Relaxed structures from a DFT study of interstitial Ga at the perfect screw dislocation in Si (Fd-3m)

They can include metastable forms and reference structures, such as a clean host or a free molecule. Learned potentials proposed many of the starting structures, and made any amorphous part.

The defect in the dipole's cell (GaSi576, net moment 1 μB), relaxed in r2SCAN:
577
Lattice="20.3435 -18.8596 1.9249 19.8426 18.8596 -1.9245 0 0 15.3992" pbc="T T T"
Si 28.892 9.813 -0.973
Si 13.283 8.966 -0.683
Si 26.66 9.065 -0.75
Si 24.44 5.925 -0.554
Si 13.278 6.61 -0.623
Si 24.41 13.011 -0.585
Si 17.761 5.876 -0.462
Si 19.979 6.684 -0.458
Si 19.972 9.04 -0.496
Si 15.503 9.772 -0.545
Si 22.193 9.845 -0.545
Si 15.503 12.129 -0.506
Si 22.188 12.204 -0.487
Si 17.72 12.935 -0.437
Si 17.789 3.522 -0.324
Si 17.7 15.29 -0.3
Si 19.91 16.106 -0.286
Si 13.567 -0.453 0.048
Si 15.731 0.363 -0.03
Si 39.054 0.387 0.011
Si 19.846 18.458 -0.039
Si 26.697 -0.431 0.095
Si 32.534 0.349 0.078
Si 5.596 0.442 0.081
Si 24.622 -3.54 0.407
Si 13.501 -2.812 0.358
Si 5.485 2.785 0.359
Si 34.513 3.481 0.389
Si 32.282 2.681 0.514
Si 11.317 -3.702 0.641
Si 26.839 -2.749 0.576
Si 7.716 3.507 0.61
Si 11.305 -6.021 0.711
Si 7.71 5.881 0.708
Si 30.015 6.637 0.809
Si 29.144 -9.035 0.93
Si 29.149 -6.67 0.865
Si 30.014 9.004 0.898
Si 9.054 -6.687 1.034
Si 9.926 9.01 0.982
Si 28.748 -0.244 1.145
Si 27.798 3.467 1.069
Si 27.791 5.851 1.071
Si 9.925 6.648 1.056
Si 31.383 -5.956 1.232
Si 12.169 9.734 1.214
Si 25.543 9.853 1.212
Si 31.371 -3.603 1.336
Si 14.409 5.843 1.348
Si 25.543 12.216 1.288
Si 6.761 -2.664 1.375
Si 12.202 2.677 1.351
Si 16.631 6.644 1.439
Si 23.322 6.705 1.383
Si 16.625 9.001 1.394
Si 23.318 9.063 1.359
Si 18.845 9.806 1.43
Si 14.389 12.902 1.417
Si 4.542 -3.485 1.496
Si 25.569 2.743 1.487
Si 14.423 3.485 1.492
Si 21.101 5.904 1.471
Si 18.838 12.162 1.48
Si 21.055 12.969 1.462
Si 33.59 -2.809 1.569
Si 10.283 -0.55 1.603
Si 18.911 2.735 1.632
Si 21.122 3.548 1.6
Si 21.027 15.323 1.609
Si 23.326 -0.399 1.938
Si 2.194 0.418 1.907
Si 12.402 0.353 1.883
Si 18.982 0.384 1.897
Si 25.494 0.4 1.894
Si 33.604 -0.466 1.954
Si 16.776 -0.434 1.95
Si 6.675 -0.34 2.028
Si 35.787 0.361 1.977
Si 19.155 -16.121 2.18
Si 21.366 -15.306 2.202
Si 21.269 -3.547 2.216
Si 16.827 -2.787 2.185
Si 21.346 -12.951 2.332
Si 19.084 -6.703 2.34
Si 14.615 -3.592 2.288
Si 23.479 -2.742 2.266
Si 35.658 2.709 2.264
Si 4.359 3.574 2.286
Si 16.882 -12.217 2.37
Si 23.565 -12.15 2.41
Si 16.874 -9.86 2.42
Si 23.564 -9.793 2.444
Si 19.095 -9.058 2.381
Si 14.627 -5.948 2.416
Si 21.301 -5.901 2.354
Si 14.659 -13.018 2.456
Si 25.789 -6.634 2.528
Si 10.152 -2.774 2.508
Si 12.407 -9.102 2.611
Si 25.785 -8.988 2.586
Si 12.411 -6.751 2.622
Si 28.036 -3.496 2.61
Si 31.155 3.483 2.554
Si 28.028 -5.866 2.731
Si 8.812 2.866 2.657
Si 31.145 5.847 2.679
Si 8.709 0.56 2.933
Si 28.892 9.816 2.874
Si 7.933 -5.867 3.025
Si 28.901 2.86 3.032
Si 11.059 5.845 3.049
Si 32.526 -6.784 3.148
Si 7.944 -3.498 3.15
Si 26.675 6.663 3.056
Si 26.669 9.035 3.086
Si 30.248 -2.773 3.246
Si 11.06 3.479 3.186
Si 13.287 6.62 3.24
Si 13.285 8.977 3.183
Si 28.711 0.564 3.301
Si 24.443 5.915 3.293
Si 15.507 9.773 3.309
Si 22.191 9.838 3.299
Si 15.504 12.129 3.35
Si 24.406 13.002 3.251
Si 24.454 3.559 3.412
Si 17.755 5.868 3.386
Si 19.974 6.677 3.387
Si 19.969 9.033 3.351
Si 22.186 12.196 3.358
Si 17.721 12.936 3.418
Si 34.718 -3.602 3.479
Si 3.393 -2.716 3.48
Si 15.561 2.697 3.474
Si 22.237 2.761 3.541
Si 17.777 3.511 3.521
Si 36.93 -2.789 3.573
Si 17.697 15.292 3.557
Si 19.907 16.108 3.572
Si 3.239 -0.377 3.822
Si 36.927 -0.437 3.84
Si 15.603 0.355 3.828
Si 22.253 0.413 3.828
Si 13.378 -0.461 3.929
Si 20.073 -0.408 3.856
Si 26.646 -0.367 3.866
Si 5.405 0.436 3.899
Si 32.51 0.362 3.92
Si 39.116 0.386 3.863
Si 19.853 18.457 3.853
Si 22.492 -16.093 4.101
Si 18.032 -15.34 4.138
Si 17.941 -3.574 4.127
Si 20.149 -2.759 4.107
Si 13.487 -2.805 4.207
Si 5.472 2.795 4.211
Si 34.528 3.492 4.249
Si 18.009 -12.985 4.274
Si 24.687 -12.933 4.338
Si 20.228 -12.179 4.267
Si 20.218 -9.824 4.308
Si 15.749 -6.729 4.33
Si 22.43 -6.666 4.305
Si 17.967 -5.928 4.257
Si 24.622 -3.505 4.258
Si 30.427 -0.598 4.296
Si 13.535 -12.244 4.427
Si 15.753 -9.085 4.36
Si 22.44 -9.022 4.354
Si 24.652 -5.863 4.408
Si 26.841 -2.696 4.4
Si 32.307 2.689 4.387
Si 26.91 -12.154 4.511
Si 13.534 -9.891 4.492
Si 26.911 -9.8 4.527
Si 11.262 -5.906 4.546
Si 11.256 -3.53 4.454
Si 7.657 3.683 4.497
Si 7.67 6.001 4.574
Si 29.152 -6.696 4.712
Si 30.012 6.657 4.666
Si 30.016 9.019 4.747
Si 29.141 -9.053 4.779
Si 9.931 9.018 4.834
Si 9.048 -6.677 4.887
Si 9.923 6.661 4.902
Si 31.404 -6.034 5.041
Si 27.766 3.574 5.03
Si 27.778 5.926 4.981
Si 25.536 9.855 5.04
Si 31.41 -3.713 5.117
Si 12.163 9.763 5.079
Si 25.533 12.214 5.128
Si 6.771 -2.695 5.195
Si 12.213 2.646 5.231
Si 14.41 5.825 5.203
Si 23.317 6.705 5.226
Si 16.628 8.996 5.246
Si 23.315 9.062 5.204
Si 4.549 -3.501 5.334
Si 21.097 5.906 5.317
Si 16.632 6.637 5.292
Si 18.849 9.803 5.28
Si 18.844 12.161 5.33
Si 14.384 12.909 5.269
Si 21.063 12.971 5.311
Si 33.594 -2.815 5.406
Si 25.553 2.79 5.356
Si 14.434 3.464 5.351
Si 21.115 3.551 5.446
Si 8.689 0.531 5.454
Si 18.903 2.736 5.478
Si 21.039 15.328 5.456
Si 33.667 -0.456 5.75
Si 6.57 -0.372 5.733
Si 18.955 0.385 5.733
Si 25.54 0.446 5.724
Si 16.769 -0.435 5.76
Si 23.359 -0.381 5.784
Si 2.209 0.418 5.815
Si 35.834 0.36 5.797
Si 12.302 0.322 5.878
Si 19.166 -16.122 6.027
Si 21.377 -15.311 6.049
Si 16.82 -2.786 6.028
Si 14.61 -3.594 6.134
Si 21.271 -3.538 6.068
Si 23.481 -2.723 6.121
Si 35.678 2.703 6.108
Si 4.358 3.574 6.142
Si 21.354 -12.957 6.181
Si 16.884 -12.21 6.222
Si 19.096 -9.053 6.233
Si 19.085 -6.698 6.193
Si 21.303 -5.893 6.206
Si 14.663 -13.012 6.316
Si 23.573 -12.156 6.26
Si 16.875 -9.854 6.272
Si 23.563 -9.801 6.294
Si 14.628 -5.948 6.258
Si 12.404 -9.087 6.434
Si 25.79 -9.023 6.429
Si 12.405 -6.731 6.425
Si 25.782 -6.662 6.369
Si 28.003 -3.525 6.43
Si 8.821 2.753 6.364
Si 31.123 3.484 6.405
Si 10.163 -2.884 6.5
Si 31.135 5.854 6.529
Si 28.01 -5.887 6.564
Si 30.397 -0.62 6.736
Si 28.888 9.823 6.724
Si 10.267 -0.579 6.78
Si 7.917 -5.866 6.878
Si 28.883 2.796 6.933
Si 11.043 5.843 6.893
Si 26.635 6.757 6.909
Si 26.648 9.098 6.937
Si 32.509 -6.745 7.022
Si 7.915 -3.5 7.026
Si 30.251 -2.925 6.971
Si 11.029 3.475 7.009
Si 13.284 8.964 7.025
Si 24.428 5.941 7.148
Si 13.28 6.608 7.082
Si 22.196 9.844 7.149
Si 24.412 13.011 7.101
Si 17.764 5.875 7.239
Si 19.982 6.682 7.24
Si 19.974 9.038 7.203
Si 15.504 9.77 7.156
Si 15.503 12.128 7.197
Si 22.191 12.202 7.21
Si 34.708 -3.596 7.327
Si 3.412 -2.715 7.321
Si 15.582 2.703 7.336
Si 24.434 3.588 7.274
Si 17.721 12.933 7.265
Si 36.919 -2.786 7.428
Si 22.225 2.772 7.393
Si 17.792 3.521 7.378
Si 17.698 15.289 7.402
Si 19.909 16.105 7.415
Si 32.407 0.311 7.634
Si 3.375 -0.374 7.688
Si 20.047 -0.403 7.701
Si 26.601 -0.384 7.685
Si 36.878 -0.437 7.707
Si 15.736 0.363 7.679
Si 22.237 0.421 7.662
Si 39.066 0.386 7.722
Si 19.843 18.456 7.673
Si 13.571 -0.451 7.752
Si 5.598 0.442 7.784
Si 28.706 0.583 7.789
Si 22.49 -16.089 7.962
Si 18.044 -15.337 7.985
Si 17.937 -3.566 7.976
Si 20.146 -2.753 7.958
Si 18.014 -12.984 8.12
Si 20.232 -12.179 8.113
Si 17.962 -5.921 8.108
Si 24.625 -3.51 8.101
Si 13.503 -2.81 8.059
Si 5.485 2.786 8.06
Si 34.521 3.474 8.081
Si 24.69 -12.93 8.198
Si 20.221 -9.824 8.156
Si 15.75 -9.08 8.211
Si 22.441 -9.022 8.202
Si 15.743 -6.723 8.181
Si 22.432 -6.666 8.153
Si 24.653 -5.868 8.25
Si 26.841 -2.702 8.24
Si 32.299 2.653 8.194
Si 13.524 -12.226 8.275
Si 13.522 -9.862 8.339
Si 11.318 -3.699 8.34
Si 7.717 3.508 8.311
Si 26.905 -12.133 8.41
Si 26.907 -9.783 8.405
Si 11.306 -6.017 8.411
Si 7.711 5.882 8.408
Si 30.015 6.681 8.514
Si 29.144 -9.045 8.63
Si 29.145 -6.684 8.556
Si 30.021 9.039 8.599
Si 9.054 -6.68 8.731
Si 9.926 9.013 8.683
Si 27.74 3.714 8.822
Si 27.755 6.031 8.804
Si 9.926 6.65 8.757
Si 31.367 -5.937 8.903
Si 12.161 9.757 8.91
Si 25.533 9.884 8.903
Si 31.355 -3.576 8.991
Si 25.539 12.237 8.982
Si 6.763 -2.664 9.072
Si 12.204 2.678 9.053
Si 14.411 5.842 9.051
Si 16.633 6.645 9.14
Si 23.315 6.718 9.086
Si 16.627 9.001 9.095
Si 23.315 9.075 9.06
Si 18.848 9.806 9.13
Si 14.379 12.91 9.112
Si 4.544 -3.486 9.19
Si 25.565 2.809 9.191
Si 14.426 3.485 9.194
Si 21.099 5.908 9.175
Si 18.839 12.161 9.18
Si 21.057 12.967 9.161
Si 33.577 -2.811 9.255
Si 10.286 -0.548 9.301
Si 18.914 2.737 9.339
Si 21.123 3.552 9.31
Si 21.028 15.321 9.308
Si 25.487 0.452 9.54
Si 33.49 -0.467 9.569
Si 23.327 -0.375 9.623
Si 2.192 0.417 9.614
Si 12.404 0.355 9.585
Si 18.985 0.389 9.627
Si 35.709 0.356 9.637
Si 16.78 -0.43 9.668
Si 6.678 -0.34 9.728
Si 19.162 -16.121 9.88
Si 21.372 -15.305 9.903
Si 21.277 -3.537 9.915
Si 16.831 -2.783 9.89
Si 21.348 -12.95 10.032
Si 19.088 -6.698 10.039
Si 14.619 -3.586 9.99
Si 23.487 -2.717 9.965
Si 35.661 2.705 9.953
Si 4.36 3.575 9.987
Si 16.882 -12.217 10.067
Si 23.566 -12.148 10.11
Si 16.875 -9.859 10.119
Si 23.564 -9.791 10.144
Si 19.097 -9.054 10.08
Si 14.631 -5.94 10.117
Si 21.307 -5.891 10.054
Si 14.658 -13.021 10.151
Si 25.784 -6.632 10.222
Si 10.154 -2.77 10.208
Si 28.745 0.631 10.203
Si 31.16 3.502 10.218
Si 12.414 -9.084 10.31
Si 25.783 -8.986 10.284
Si 12.416 -6.736 10.323
Si 28.014 -3.507 10.28
Si 28.019 -5.872 10.413
Si 8.812 2.867 10.357
Si 31.157 5.865 10.366
Si 8.711 0.561 10.633
Si 28.898 2.912 10.65
Si 28.894 9.839 10.579
Si 7.934 -5.86 10.724
Si 11.059 5.848 10.75
Si 32.507 -6.751 10.839
Si 7.946 -3.493 10.849
Si 26.639 6.779 10.77
Si 26.651 9.118 10.797
Si 30.219 -2.79 10.893
Si 11.06 3.482 10.886
Si 13.285 6.629 10.936
Si 13.28 8.989 10.877
Si 24.439 5.945 11.001
Si 15.505 9.779 11.006
Si 22.19 9.842 11.004
Si 15.498 12.136 11.046
Si 24.407 13.002 10.957
Si 24.459 3.587 11.123
Si 17.755 5.87 11.088
Si 19.974 6.68 11.091
Si 19.97 9.036 11.053
Si 22.186 12.198 11.06
Si 17.717 12.94 11.114
Si 34.706 -3.593 11.173
Si 3.395 -2.721 11.179
Si 15.563 2.698 11.176
Si 17.779 3.514 11.225
Si 36.918 -2.785 11.268
Si 22.251 2.773 11.251
Si 17.691 15.296 11.252
Si 19.903 16.108 11.268
Si 26.821 -0.31 11.373
Si 30.27 -0.494 11.463
Si 3.242 -0.38 11.523
Si 36.857 -0.432 11.522
Si 15.603 0.357 11.537
Si 19.834 18.458 11.539
Si 13.378 -0.457 11.634
Si 20.126 -0.396 11.575
Si 5.407 0.437 11.599
Si 22.327 0.425 11.556
Si 32.443 0.351 11.592
Si 39.069 0.384 11.555
Si 22.493 -16.093 11.804
Si 18.034 -15.343 11.834
Si 17.955 -3.565 11.829
Si 20.167 -2.749 11.812
Si 24.65 -3.472 11.949
Si 13.49 -2.801 11.908
Si 5.472 2.795 11.911
Si 34.533 3.492 11.932
Si 18.009 -12.985 11.971
Si 24.688 -12.931 12.038
Si 20.229 -12.176 11.966
Si 20.223 -9.818 12.008
Si 15.758 -6.721 12.029
Si 22.444 -6.651 12.004
Si 17.976 -5.919 11.958
Si 32.314 2.692 12.046
Si 13.544 -12.231 12.119
Si 15.76 -9.077 12.059
Si 22.446 -9.012 12.054
Si 24.668 -5.84 12.104
Si 26.872 -2.639 12.067
Si 26.911 -12.149 12.211
Si 13.542 -9.879 12.189
Si 26.912 -9.794 12.226
Si 11.267 -5.894 12.247
Si 11.258 -3.521 12.155
Si 7.657 3.685 12.197
Si 7.67 6.004 12.273
Si 29.144 -6.678 12.407
Si 30.032 6.676 12.356
Si 30.028 9.033 12.443
Si 29.141 -9.039 12.476
Si 9.929 9.028 12.532
Si 9.052 -6.66 12.589
Si 27.785 3.674 12.636
Si 27.783 5.999 12.632
Si 9.922 6.669 12.601
Si 31.387 -5.985 12.735
Si 31.398 -3.65 12.799
Si 12.159 9.779 12.771
Si 25.533 9.869 12.769
Si 25.531 12.224 12.845
Si 6.771 -2.695 12.895
Si 12.212 2.648 12.929
Si 14.408 5.829 12.898
Si 23.315 6.711 12.937
Si 16.626 8.999 12.943
Si 23.313 9.068 12.912
Si 4.55 -3.502 13.036
Si 25.613 2.826 13.043
Si 14.431 3.468 13.047
Si 21.097 5.908 13.022
Si 16.63 6.641 12.99
Si 18.847 9.807 12.979
Si 18.842 12.164 13.027
Si 14.38 12.914 12.968
Si 21.062 12.973 13.011
Si 33.59 -2.81 13.106
Si 8.689 0.532 13.153
Si 18.909 2.738 13.181
Si 21.12 3.553 13.151
Si 21.037 15.329 13.153
Si 6.571 -0.372 13.432
Si 18.976 0.387 13.436
Si 25.811 0.484 13.374
Si 33.574 -0.462 13.458
Si 16.784 -0.433 13.46
Si 23.545 -0.351 13.486
Si 2.197 0.415 13.507
Si 35.763 0.355 13.494
Ga 29.46 0.535 13.542
Si 12.296 0.323 13.578
Si 19.158 -16.124 13.727
Si 21.372 -15.314 13.749
Si 16.826 -2.782 13.728
Si 14.616 -3.59 13.833
Si 21.302 -3.518 13.767
Si 23.524 -2.703 13.823
Si 35.658 2.702 13.807
Si 4.356 3.574 13.841
Si 21.352 -12.957 13.88
Si 16.886 -12.208 13.918
Si 19.102 -9.045 13.932
Si 19.098 -6.688 13.892
Si 21.32 -5.879 13.905
Si 14.666 -13.009 14.007
Si 23.572 -12.154 13.959
Si 16.88 -9.85 13.97
Si 23.567 -9.797 13.992
Si 14.634 -5.942 13.957
Si 12.414 -9.076 14.131
Si 25.795 -9.013 14.128
Si 12.411 -6.722 14.124
Si 25.791 -6.649 14.069
Si 28.011 -3.485 14.131
Si 8.821 2.754 14.063
Si 31.166 3.493 14.059
Si 10.162 -2.883 14.202
Si 31.156 5.859 14.219
Si 28.016 -5.859 14.264
Si 28.93 2.739 14.395
Si 10.264 -0.578 14.482
Si 7.917 -5.862 14.584
Si 11.041 5.845 14.59
Si 26.659 6.711 14.62
Si 32.5 -6.724 14.715
Si 7.914 -3.497 14.729
Si 30.271 -2.951 14.706
Si 11.028 3.477 14.707
Si 34.705 -3.591 15.031
Si 3.412 -2.717 15.022
Si 15.579 2.704 15.032
Si 24.456 3.568 14.969
Si 36.916 -2.783 15.125
Si 22.242 2.767 15.09
Si 30.51 -0.718 15.236
Si 22.314 0.416 15.34
Si 3.371 -0.375 15.381
Si 20.098 -0.402 15.385
Si 36.861 -0.432 15.393
Si 22.487 -16.091 15.661
Si 18.03 -15.344 15.685
Si 17.945 -3.561 15.673
Si 20.159 -2.752 15.653
Si 18.007 -12.988 15.82
Si 20.226 -12.184 15.812
Si 17.968 -5.917 15.806
Si 24.689 -12.93 15.896
Si 20.218 -9.83 15.855
Si 15.756 -9.076 15.91
Si 22.438 -9.03 15.901
Si 15.748 -6.72 15.88
Si 22.428 -6.677 15.855
Si 13.538 -12.219 15.97
Si 13.529 -9.857 16.036
Si 24.649 -5.889 15.955
Si 26.904 -12.13 16.109
Si 26.909 -9.78 16.104
